Calculated properties

GaAlN2 (Pna21) by HSE06 => cell volume per atom 10.9 Å³/atom
Hg2GeSiAs4 (I-4), wavelength: 633, thickness: 10 by PBEsol (remark: only rough, in a semimetal) => principal plasma energy ratio ħω_p,mid/ħω_p,max 0.77